Computed values

When AuBaSF [Cmme] is calculated with r²SCAN, the field gradient Vzz (Au) is -42.8 ×10²¹ V/m² and the field gradient's asymmetry (Au) is 0.66.
When GaAu2Y3 [P4/mmm] is calculated with r²SCAN, the field gradient Vzz (Au) is 1.71 ×10²¹ V/m², the field gradient's asymmetry (Au) is 0.00, the quadrupole coupling size (Au) is 22.6 MHz and the highest NQR line (Au) is 11.3 MHz.
We ran r²SCAN on AuPt2Ba [R-3m] and found that its field gradient Vzz (Au) is 38.6 ×10²¹ V/m², its field gradient's asymmetry (Au) is 0.00, its quadrupole coupling size (Au) is 510 MHz and its highest NQR line (Au) is 255 MHz.
We ran r²SCAN on AuPt3LaB [P6/mmm] and found that its field gradient Vzz (B) is -0.18 ×10²¹ V/m², its quadrupole coupling size (B) is 0.173 MHz and its highest NQR line (B) is 0.087 MHz.